DFT results

orthorhombic TiSi2 (titanium disilicide) (space group #70), randomly placed Sn atoms on Si sites, c = 2.9/100 per lattice site, or 4% relative to Si sites only / DFT (PBEsol) / minimum Sn–Sn nearest-neighbor distance 2.74 Å / minimum interatomic distance r_min for Sn-Ti pairs 2.61 Å / minimum interatomic distance r_min for Sn-Si pairs 2.57 Å / minimum Ti–Ti nearest-neighbor distance 3.01 Å / minimum interatomic distance r_min for Ti-Si pairs 2.48 Å / minimum Si–Si nearest-neighbor distance 2.43 Å